DFT results

optB88-vdW on rev-vdW-DF2 geometries run on pristine Cu(100), ordered monolayer of the phosphonic acid C18H39O3P (R-PO(OH)2 → RPO3H* + ½ H2, R = octadecyl), 4.51 molecules per nm², 2 per cell (remark: this kind of calculation missed its lab check; such changes were mostly too negative; noisy by about 0.05 eV) finished: Φ_coated − Φ_uncoated = -0.81 eV
rev-vdW-DF2 run on clean alpha-Al₂O₃ (0001), ordered monolayer of the alcohol C12H26O (R-OH → RO* + H*, R = dodecyl, H* on a surface anion), 3.41 molecules per nm², 2 per cell (remark: this kind of calculation missed its lab check; such changes were mostly too negative) finished: coating-induced vacuum level shift without band bending = 1.02 eV
optB88-vdW on rev-vdW-DF2 geometries run on bare Mo(110), ordered monolayer of the alkyne C12H5F17 (R-C≡CH → RCC* + ½ H2, R = 1H,1H,2H,2H-perfluorodecyl), 2.38 molecules per nm², 1 per cell (remark: this kind of calculation missed its lab check; such changes were mostly too negative; noisy by about 0.05 eV) finished: Φ_coated − Φ_uncoated = 0.04 eV
rev-vdW-DF2 run on bare Au(111), ordered monolayer of the thiol C12H10S (R-SH → RS* + ½ H2, R = biphenyl-4-yl), 3.43 molecules per nm², 1 per cell (remark: this kind of calculation missed its lab check; without the metal adatoms that real thiolates bind; such changes were mostly too negative; without the herringbone reconstruction) finished: Φ_coated − Φ_uncoated = -1.20 eV
r2SCAN+rVV10 on rev-vdW-DF2 geometries run on bare anatase TiO2(101), ordered monolayer of the phosphonic acid C8H19O3P (R-PO(OH)2 → RPO3H* + H*, R = octyl, H* on a surface anion), 5.17 molecules per nm², 2 per cell (remark: this kind of calculation missed its lab check; such changes were mostly too negative; protons moved, so the layer isn't quite the equation's product) finished: coating-induced vacuum level shift without band bending = -1.43 eV
rev-vdW-DF2 run on α-quartz SiO₂(0001) slab with a geminal hydroxyl coverage of 9.7 OH/nm², ordered monolayer of the silanetriol C6H8O3Si (O-H* + R-Si(OH)3 → O-Si(OH)2R* + H2O, R = phenyl), 4.87 molecules per nm², 2 per cell (remark: this kind of calculation missed its lab check; such changes were mostly too negative; the silanes aren't cross-linked; includes a rearrangement of the surface) finished: coating-induced vacuum level shift without band bending = -1.84 eV
r2SCAN+rVV10 on rev-vdW-DF2 geometries run on bare Co(0001), ordered monolayer of the phosphonic acid C11H25O3P (R-PO(OH)2 → RPO3H* + ½ H2, R = undecyl), 4.76 molecules per nm², 1 per cell (remark: this kind of calculation missed its lab check; such changes were mostly too negative) finished: Φ_coated − Φ_uncoated = -1.78 eV
BEEF-vdW on rev-vdW-DF2 geometries run on pristine W(110), ordered monolayer of the phosphonic acid C12H27O3P (R-PO(OH)2 → RPO3* + H2, R = dodecyl), 3.54 molecules per nm², 1 per cell (remark: this kind of calculation missed its lab check; such changes were mostly too negative) finished: Φ_coated − Φ_uncoated = -1.49 eV
r2SCAN+rVV10 on rev-vdW-DF2 geometries run on clean monoclinic HfO₂(-111), ordered monolayer of the phosphonic acid C10H6F17O3P (R-PO(OH)2 → RPO3H* + H*, R = 1H,1H,2H,2H-perfluorodecyl, H* on a surface anion), 3.44 molecules per nm², 3 per cell (remark: this kind of calculation missed its lab check; such changes were mostly too negative) finished: coating-induced vacuum level shift without band bending = 0.50 eV
rev-vdW-DF2 run on (111)-oriented silicon passivated with one hydrogen atom on each topmost atom, ordered monolayer of the alkene C13H26 (Si-H* + R-CH=CH2 → Si-CH2CH2R*, R = undecyl), 5.21 molecules per nm², 2 per cell (remark: this kind of calculation missed its lab check; such changes were mostly too negative) finished: coating-induced vacuum level shift without band bending = -0.81 eV
optB88-vdW on rev-vdW-DF2 geometries run on clean (100) facet of TiN, ordered monolayer of the thiol C4H10S (R-SH → RS* + ½ H2, R = butyl), 4.48 molecules per nm², 2 per cell (remark: this kind of calculation missed its lab check; such changes were mostly too negative; noisy by about 0.05 eV) finished: Φ_coated − Φ_uncoated = 0.90 eV
optB88-vdW on rev-vdW-DF2 geometries run on pristine Ag(111), ordered monolayer of the carboxylic acid C19H38O2 (R-COOH → RCOO* + ½ H2, R = octadecyl), 5.56 molecules per nm², 2 per cell (remark: this kind of calculation missed its lab check; such changes were mostly too negative; noisy by about 0.05 eV) finished: Φ_coated − Φ_uncoated = -0.24 eV
r2SCAN+rVV10 on rev-vdW-DF2 geometries run on pristine Ru(0001), ordered monolayer of the alcohol C8H18O (R-OH → RO* + ½ H2, R = octyl), 3.97 molecules per nm², 1 per cell (remark: this kind of calculation missed its lab check; such changes were mostly too negative) finished: Φ_coated − Φ_uncoated = -1.89 eV
optB88-vdW on rev-vdW-DF2 geometries run on clean (10-10) facet of GaN, ordered monolayer of the thiol C18H38S (R-SH → RS* + H*, R = octadecyl, H* on a surface anion), 3.04 molecules per nm², 1 per cell (remark: this kind of calculation missed its lab check; such changes were mostly too negative) finished: coating-induced vacuum level shift without band bending = -0.21 eV
r2SCAN+rVV10 on rev-vdW-DF2 geometries run on clean monoclinic ZrO₂(-111), ordered monolayer of the thiol C10H5F17S (R-SH → RS* + H*, R = 1H,1H,2H,2H-perfluorodecyl, H* on a surface anion), 3.38 molecules per nm², 3 per cell (remark: this kind of calculation missed its lab check; such changes were mostly too negative; protons moved, so the layer isn't quite the equation's product) finished: coating-induced vacuum level shift without band bending = 0.45 eV
BEEF-vdW on rev-vdW-DF2 geometries run on bare monoclinic WO3(001), ordered monolayer of the sulfonic acid C10H5F17O3S (R-SO3H → RSO3* + H*, R = 1H,1H,2H,2H-perfluorodecyl, H* on a surface anion), 3.69 molecules per nm², 2 per cell (remark: this kind of calculation missed its lab check; such changes were mostly too negative; protons moved, so the layer isn't quite the equation's product) finished: coating-induced vacuum level shift without band bending = 0.20 eV